{"formula": "Ca3AlN", "sg": "Pm-3m, #221", "xc": "r2SCAN meta-GGA", "formation energy from the elements [eV/atom]": -0.59}
{"formula": "ZnMnO(PO4)", "sg": "C2/c, #15", "xc": "r²SCAN+U", "formation energy from the elements [eV/atom]": -2.19}
{"formula": "Cs2CuVSe4", "sg": "Fddd, #70", "xc": "r²SCAN+rVV10", "formation energy from the elements [eV/atom]": -1.10}
{"formula": "K3NaNp2O9", "sg": "P-3m1, #164", "xc": "r2SCAN meta-GGA", "formation energy from the elements [eV/atom]": -2.47}
{"formula": "Cs3Mo6O2(PO4)2(P2O7)4", "sg": "P-1, #2", "xc": "r²SCAN+U", "formation energy from the elements [eV/atom]": -2.40}
{"formula": "Sr2NiRh4Sn3", "sg": "P-4m2, #115", "xc": "r2SCAN meta-GGA", "formation energy from the elements [eV/atom]": -0.52}
{"formula": "Tl2HCl3", "sg": "P-1, #2", "xc": "r²SCAN+rVV10", "formation energy from the elements [eV/atom]": -0.98}
{"formula": "SrEu2(PO4)2", "sg": "R-3m, #166", "xc": "r2SCAN meta-GGA", "formation energy from the elements [eV/atom]": -3.12}
{"formula": "Ra2CaCu2HgO6", "sg": "P4/mmm, #123", "xc": "r2SCAN meta-GGA", "formation energy from the elements [eV/atom]": -1.82}
{"formula": "LiNpBr4", "sg": "Imma", "xc": "r²SCAN+rVV10", "formation energy from the elements [eV/atom]": -1.81}
{"formula": "Mn4GaAl5", "sg": "C2/m, #12", "xc": "r2SCAN meta-GGA", "formation energy from the elements [eV/atom]": -0.21}
{"formula": "Fe4NiIr5", "sg": "C2/m, #12", "xc": "r2SCAN meta-GGA", "formation energy from the elements [eV/atom]": -0.11}